| compound | space group | case | theory | result |
|---|---|---|---|---|
| NbSe2H | R3m | - | PET-MAD-S 1.6+D3(BJ) (machine-learned potential) | K0 45 GPa |
| GaIr2 | P2/m, No. 10 | neutral Ga vacancy (V_Ga), supercell of 24 atoms | r2SCAN+SOC | DOS near EF (about ±0.4 eV) 0.690 states/eV per atom |